First-principles data

hybrid DFT (HSE06) run on interstitial H near the interface of SiO2 on relaxed Si0.25Ge0.75(001), 0.6 Å into the Si0.25Ge0.75 from interface 2, bonded to 2 Si at charge +1, bonded to 1 Si at charge -1 (remark: one site in one model; one charge is only metastable; its rebonding leaves an atom further out short of a bond; this method missed its lab check) finished: vertical transition level relative to the valence band maximum of Si0.25Ge0.75, q = 0 → -1 = 0.37 eV, ionic relaxation energy in charge state -1 after a vertical transition from charge state 0 = 0.41 eV, configuration-coordinate difference ΔQ between the 0 and -1 charge states = 4.3 amu^½ Å